HSEsol run on N31Pm31SYb (space group P-1, no. 2) (remark: 4f levels left out) finished: calculated E_g = 0.00 eV
DFT-r2SCAN run on Na6OPt2 (space group Fm-3m, no. 225) finished: calculated E_g = 0.24 eV